Computed values

Sn₃Bi₂ (P3̄m1)
functional: r2SCAN+rVV10
heat of formation: 0.01 eV atom⁻¹